Computed values

Task: estimate the transition-state theory on optB88-vdW//r2SCAN+rVV10 result for MoOF4 adsorbed on a full inhibitor layer of bis(dimethylamino)dimethylsilane (bound by SiMe2(NMe2)2 → SiC4H12N* + C2H6N*; 1.3 per nm²) on clean W(110) surface (slab cell with a surface area of 1.48 nm²) (remark: not checked against measurements; with estimated vibrations).
Answer: activation energy of non-dissociative desorption at 400 °C (Arrhenius) 1.35 eV, log10 of the molecular desorption rate constant in s⁻¹ at 250 °C 4.6, log10 of the molecular desorption rate constant in s⁻¹ at 400 °C 7.6 and log10 of the molecular desorption rate constant in s⁻¹ at 550 °C 9.4

Task: estimate the rev-vdW-DF2 result for the reaction Ru(CH3C(O)CC(CH3)O)(acac)(CO)2* → Ru(acac)(CO)2* + CH3C(O)CC(CH3)O* on Ru/Si-terminated CsCl-type RuSi(110) (acac: acetylacetonate).
Answer: length of the breaking Ru-O bond in the transition state 2.25 Å, ν$_{imag}$ of the transition state (magnitude, slab frozen) 97 1/cm, Q$_{ads}$^TS (Bader, net) -2.45 e and ΔE$_{ZPE}$‡ for the forward reaction -0.01 eV

Q: What does r2SCAN give for Sn on an Al site at the Σ5 (310)[001] symmetric tilt grain boundary of θ-phase CuAl$_2$ (segregation site: most open Al, boundary area per solute atom = 0.91 nm²) (remark: not checked against measurements)?
A: The impurity segregation energy with respect to a substitutional lattice site in bulk CuAl$_2$ (negative if bound) is -0.27 eV.

Q: What does r2SCAN+rVV10 give for the etch step (*Si)2GeF2 + HF(g) → (*Si)GeF3 + *SiH (HF breaking the Ge-Si back bond; once the site has reacted with 1 F2) on Si$_{0.5}$Ge$_{0.5}$(100)(2×1) with one F per dimer atom (initial bond lengths at one Ge site: Ge–F 1.72 and 1.77 Å, Ge–Si 2.39 and 2.40 Å, cell area 1.22 nm²) (remark: not checked against measurements; one random arrangement of the alloy)?
A: The E$_{ads}$ of the reactant prior to reaction (more negative = stronger binding) is -0.55 eV and the reaction energy with the separated reactants as the zero of energy is -0.32 eV.

Q: What does ωB97M-V//ωB97X-D3(BJ) give for the reaction B(GeH$_3$)Cl$_2$(g) + e⁻ → BCl$_2$⁻(g) + GeH$_3$(g) (remark: not checked against measurements)?
A: The 0 K thermochemical threshold energy is 2.06 eV.

Task: estimate the PBEsol result for the tetragonal polymorph of HfO$_2$ (P42/nmc) with silicon replacing 6.25% of the host cations (in-plane cell vectors of the polar phase's (111) plane scaled by +3% biaxial strain, own orientation of lowest energy, one special quasi-random Hf$_{30}$Si$_2$O$_{64}$ cell) (remark: the same calculation in r2SCAN+rVV10 missed its lab check; the tetragonal cell is distorted, and is tetragonal only on average).
Answer: relative energy ΔE (vs. monoclinic film) -0.1 meV per formula unit

Task: estimate the rev-vdW-DF2 result for *CH$_3$C(CH)O → *CH$_3$C(C)O + *H over Ni(111) (remark: not checked against measurements).
Answer: reaction energy for separately adsorbed reactants and products -0.01 eV

Task: estimate the rev-vdW-DF2 result for the reaction HCHO* → HCO* + H* on Ir(111) precovered with 1.9 (MeCp) per nm² (1.61 nm² cell) (remark: not checked against measurements).
Answer: reaction energy for separately adsorbed reactants and products -0.55 eV

Task: estimate the PBEsol on rescaled r2SCAN geometries result for a free-standing 0.43 nm thick (100) film of Mo3Al in Pm-3n (3 atomic layers, both faces Al/Mo-terminated, 300 K, current along the more conductive in-plane <100> axis) (remark: not checked against measurements; functionals differ widely on its moments).
Answer: ballistic conductance per unit width at E − E$_F$ = -0.2 eV 5.97 G₀/nm, ballistic conductance per unit width at E − E$_F$ = -0.1 eV 4.69 G₀/nm, ballistic conductance per unit width at E − E$_F$ = +0.1 eV 5.00 G₀/nm and ballistic conductance per unit width at E − E$_F$ = +0.2 eV 4.23 G₀/nm

Task: estimate the harmonic transition-state theory on rev-vdW-DF2 result for the surface reaction Al(N(CH$_3$)$_2$)Br$_2$(ads) → AlBr$_2$(ads) + N(CH$_3$)$_2$(ads) on the Al termination of Al$_3$Ti(110) (remark: this method missed its lab check on barriers).
Answer: base-10 logarithm of the forward reaction rate constant in s⁻¹ at 200 °C 4.3, base-10 logarithm of the forward reaction rate constant in s⁻¹ at 300 °C 6.0, base-10 logarithm of the forward reaction rate constant in s⁻¹ at 400 °C 7.1, log10 of the backward rate constant in site⁻¹ s⁻¹ at 300 °C and unit coverages 7.6 and log10 of the reaction probability per incident gas molecule at 300 °C 0.0

Task: estimate the LAK on r2SCAN geometries result for an O atom (neighbours Ga at 1.97 Å (which has 5 O), Zn at 2.01 Å (4 O), Zn at 2.09 Å (4 O), In at 2.25 Å (5 O); 2.48 Å from the defect) at an O vacancy holding one H (charge +1; as H on metal; the missing O was bonded to 1 In, 1 Ga and 2 Zn; nearest metals Zn at 1.7 Å, Zn at 1.8 Å, Ga at 2.1 Å, In at 3.0 Å and Zn at 3.2 Å) in a-InGaZnO$_4$ cooled at a rate of 3 × 10¹² K/s (remark: such values missed their lab check; a learned potential made the glass; includes a lasting rearrangement of the glass).
Answer: ¹⁷O quadrupole coupling C_Q (eQV_zz/h) -3.23 MHz and asymmetry parameter η of the electric field gradient tensor 0.82

Task: estimate the ωB97X-D3(BJ) result for gaseous GaCl(OH)2⁺ (doublet, cation of: chlorodihydroxogallium).
Answer: Hirshfeld atomic charge of Ga 0.80 e, Hirshfeld atomic charge of Cl -0.02 e, lowest Hirshfeld group charge among the hydroxyl ligands -0.10 e, maximum OH ligand charge (Hirshfeld) 0.33 e, Hirshfeld spin population on the Ga atom 0.02 and Hirshfeld spin population on the Cl atom 0.02